According to rev-vdW-DF2, HN(CH3)2 adsorbed on Sc/Si-terminated ScSi(010) (axes c < a < b) has a shortest N-Sc distance (adsorbate N, surface Sc) of 2.36 Å and an adsorbate C–N bond length of 1.47 Å.